DFT results

Task: estimate the r2SCAN result for Na2BeSi in Cmcm.
Answer: formation energy 0.04 eV per atom

Q: What does PBE give for titanium(IV) oxide in Pnma, orthorhombic?
A: The formation energy is -3.04 eV per atom.
Measurements on TiO2 (phase not stated) find a formation enthalpy of -944.7 kJ/mol (298 K).

Task: estimate the r²SCAN+U result for MnMo2O4 in Fd-3m.
Answer: formation energy -1.98 eV per atom

Task: estimate the PBE result for chalcopyrite BeCN<sub>2</sub>.
Answer: formation energy -0.35 eV per atom

Task: estimate the r2SCAN result for copper(I) ferrite in P4<sub>1</sub>2<sub>1</sub>2, tetragonal.
Answer: formation energy -1.13 eV per atom
Experimentally, CuFeO2 (hexagonal) has a formation enthalpy of -513 kJ/mol, or -1.329 eV/atom (298 K).

Q: What does r2SCAN give for PbNi<sub>2</sub>Ca<sub>5</sub> in I4/mcm, tetragonal (no spin)?
A: The formation energy is -0.29 eV per atom.

Q: What does r²SCAN+D4 give for tetraphosphorus tetrasulfide in Cmc2<sub>1</sub>, orthorhombic?
A: The formation energy is -0.14 eV per atom.
Experimentally, P4S4 (phase not stated) has a formation enthalpy of -170.5 kJ/mol (298 K).

Q: What does PBE give for CuLiRb<sub>2</sub>Te<sub>2</sub> in P-4m2, tetragonal?
A: The formation energy is -0.78 eV per atom.